Simulation summary

The reaction O-H* + SiMe2(nBu)(NMe2) → O-SiMe2(nBu)* + HNMe2 (SiMe2(nBu)(NMe2) = butyl(dimethylamino)dimethylsilane) on amorphous HfO<sub>2</sub> film surface with an areal OH density of 6.7/nm² (10 Pa gas pressure, 1.19 nm² cell) was studied in transition-state theory on optB88-vdW//r2SCAN+rVV10 (remark: not checked against measurements; one patch of a glass that a learned potential made), where its E<sub>a</sub> for desorption of the gaseous product (Arrhenius, 250 °C) equals 0.87 eV and its 250 °C desorption rate constant of the gaseous product, as log10(k/s⁻¹) equals 8.1.